Simulation summary

At the harmonic transition-state theory on optB88-vdW//rev-vdW-DF2 level, H elimination from adsorbed Ir(hfac)(CO)₂, Ir(hfac)(CO)₂* → Ir(CF₃C(O)CC(CF₃)O)(CO)₂* + H*, on Ir(111) at an Zn precoverage of 15.5 nm⁻² (1.61 nm² cell, hfac: hexafluoroacetylacetonate) (remark: the same calculation in rev-vdW-DF2 missed its lab check on clean surfaces' barriers; may be too fast, as any rise to the separated fragments isn't counted) shows a log₁₀ of the forward rate constant kf (s⁻¹) at 200 °C of -8.8, a log₁₀ of the forward rate constant kf (s⁻¹) at 300 °C of -4.8, a log₁₀ of the forward rate constant kf (s⁻¹) at 400 °C of -1.9 and a log10 γ at 300 °C, γ = reaction probability per gas-surface collision of -11.7.